Computed values

r2SCAN+rVV10 predicts that tetragonal ordered ZnTe$_{0.2}$Se$_{0.8}$(120) surface [I$\bar{4}$] has a surface energy σ of 0.52 J m⁻². r2SCAN+rVV10 predicts that rhombohedral Bi8 Se3 [R$\bar{3}$m] has a crystal density of 8.87 g/cm3, an E$_{hull}$ (compound itself excluded from the hull) of 7 meV per atom, a cohesive energy of the solid of 2.76 eV/atom and a D(E$_F$) of 0.06 per eV per atom. r2SCAN+rVV10 predicts that the (0001) surface of In2Te [P-3m1] has a work function φ of 3.81 eV. B3LYP predicts that monoclinic As1 Ga8 N7 O16 Zn16 [Pm] has a calculated fundamental gap including spin–orbit effects of 2.06 eV, a crystal density of 5.62 g/cm3 and an E$_{hull}$ (compound itself excluded from the hull) of 57 meV per atom.